First-principles data

Calculations on the reaction H<sub>2</sub>O + [PH(O)<sub>2</sub>F]⁻ → HF + [PH(O)<sub>2</sub>(OH)]⁻ in aqueous solution (1 M undissociated species in pure water, implicit solvent only) with ωB97M-V/C-PCM//B3LYP-D4 (remark: checked against only a few measurements) yield a ΔG of reaction (25 °C) of 29.2 kJ/mol.

Calculations on the aqueous reaction H2O + H8O12Si4 (SMILES O[Si]1(O)O[Si](O)(O)O[Si](O)(O)O[Si](O)(O)O1) → Si(OH)3(OSi(OH)2(OSi(OH)2(OSi(OH)3))) (1 M undissociated species in pure water, implicit solvent only) with PBE0-D3(BJ)/SMD//B3LYP-D4 (remark: checked against only a few measurements) yield a ΔG of reaction (25 °C) of 13.9 kJ/mol.

Calculations on the CH<sub>3</sub>C(O)OOH + Si(SiH<sub>3</sub>)(OSiH<sub>3</sub>)<sub>3</sub> reaction yielding CH<sub>3</sub>COOH + Si(OSiH<sub>3</sub>)<sub>4</sub> in water (1 M undissociated species in pure water, implicit solvent only) with PBE0-D3(BJ)/SMD//B3LYP-D4 (remark: checked against only a few measurements) yield a ΔG of reaction (25 °C) of -520.8 kJ/mol.

Calculations on the NH<sub>2</sub>OH + Si(OH)<sub>3</sub>(CH<sub>2</sub>SiH<sub>3</sub>) reaction yielding SiH<sub>3</sub>(CH<sub>3</sub>) + Si(OH)<sub>3</sub>(ONH<sub>2</sub>) in water (1 M undissociated species in pure water, implicit solvent only) with LC-ωPBE-D3(BJ)/SMD//B3LYP-D4 (remark: checked against only a few measurements) yield a ΔG of reaction (25 °C) of -73.8 kJ/mol.

With PBE0-D3(BJ)/SMD//B3LYP-D4, we obtain for the aqueous reaction NH2OH + Si(OH)4 → Si(OH)3(ONH2) + H2O (undissociated molecules at 1 mol/L in pure water, no explicit solvent) (remark: checked against only a few measurements) a ΔG of reaction (25 °C) of 15.6 kJ/mol.

Calculations on the aqueous reaction HCl + V(O)(OH)2(OV(O)(OH)2) → V(O)Cl(OH)2 + V(O)(OH)3 (undissociated molecules at 1 mol/L in pure water, no explicit solvent) with LC-ωPBE-D3(BJ)/SMD//B3LYP-D4 (remark: checked against only a few measurements) yield a ΔG of reaction (25 °C) of -15.0 kJ/mol.

With r2SCAN-D4/SMD//B3LYP-D4, we obtain for the aqueous reaction H2O + GeH2(GeH3)2 → GeH4 + GeH2(OH)(GeH3) (undissociated molecules at 1 mol/L in pure water, no explicit solvent) (remark: checked against only a few measurements) a ΔG of reaction (25 °C) of 10.3 kJ/mol.

Calculations on the aqueous reaction HOOCCOOH + Sn(OH)3(OIn(OH)2(H2O)) → Sn(OH)3(OC(O)(C(O)(OH))) + In(OH)3(H2O) (undissociated molecules at 1 mol/L in pure water, no explicit solvent) with LC-ωPBE-D3(BJ)/SMD//B3LYP-D4 (remark: checked against only a few measurements) yield a ΔG of reaction (25 °C) of -2.4 kJ/mol.

Calculations on the H<sub>2</sub>O<sub>2</sub> + SiH(OH)<sub>2</sub>(SiH<sub>3</sub>) reaction yielding H<sub>2</sub>O + SiH(OH)<sub>2</sub>(OSiH<sub>3</sub>) in water (1 M undissociated species in pure water, implicit solvent only) with ωB97M-V/SMD//B3LYP-D4 (remark: checked against only a few measurements) yield a ΔG of reaction (25 °C) of -549.2 kJ/mol and a ΔE<sub>rxn</sub> (electronic) of -567.7 kJ/mol.

Calculations on the aqueous-phase reaction between HBr and Mo(O)<sub>2</sub>(OH)(OMo(O)<sub>2</sub>(OH)) producing Mo(O)<sub>2</sub>Br(OH) and Mo(O)<sub>2</sub>(OH)<sub>2</sub> (1 M undissociated species in pure water, implicit solvent only) with LC-ωPBE-D3(BJ)/SMD//B3LYP-D4 (remark: checked against only a few measurements) yield a ΔG of reaction (25 °C) of -6.2 kJ/mol.

With LC-ωPBE-D3(BJ)/SMD//B3LYP-D4, we obtain for CH<sub>3</sub>COOH + SiF(NH<sub>2</sub>)<sub>2</sub>(NHSiH<sub>3</sub>) → SiF(NH<sub>2</sub>)<sub>2</sub>(OC(O)(CH<sub>3</sub>)) + SiH<sub>3</sub>(NH<sub>2</sub>) in water (1 M undissociated species in pure water, implicit solvent only) (remark: checked against only a few measurements) a ΔG of reaction (25 °C) of -13.6 kJ/mol.

With ωB97M-V/SMD//B3LYP-D4, we obtain for the aqueous-phase conversion of H<sub>3</sub>PO<sub>4</sub> and Ta(O)(OH)<sub>2</sub>(NHTa(O)(OH)<sub>2</sub>) to Ta(O)(OH)<sub>2</sub>(OP(O)(OH)<sub>2</sub>) and Ta(O)(OH)<sub>2</sub>(NH<sub>2</sub>) (1 M undissociated species in pure water, implicit solvent only) (remark: checked against only a few measurements) a ΔG of reaction (25 °C) of -46.8 kJ/mol and a ΔE<sub>rxn</sub> (electronic) of -58.0 kJ/mol.